At the transition-state theory on r2SCAN+rVV10 level, the reaction O-H* + WCl5 → O-WCl4* + HCl at a full inhibitor layer of bis(dimethylamino)dimethylsilane (bound by SiMe2(NMe2)2 + H* → SiC4H12N* + C2H7N; 1.8 per nm²), less one molecule per cell, on amorphous Al2O3 surface bearing 7.2 OH groups per nm² (surface cell area 1.11 nm², p = 10 Pa) (remark: not checked against measurements; one patch of a glass that a learned potential made; the slab has a lower form; with estimated vibrations) shows a log10 of net reaction events per site per second at 250 °C, disregarding competing reactions of 4.1, a log10 of net reaction events per site per second at 400 °C, disregarding competing reactions of 4.0 and a log10 of net reaction events per site per second at 550 °C, disregarding competing reactions of 4.0.